[r2SCAN+SOC] W2Nb4C5 in C2, vanadium dopant on a W site, 16.7% V: D(E) averaged from about 0.4 eV below to about 0.4 eV above EF = 0.390 states/eV per atom
[PBEsol] Cr4W3V in P4/mmm, Fe dopant on a vanadium site (Fe(V)), 1 in 4: substitution energy = 1.02 eV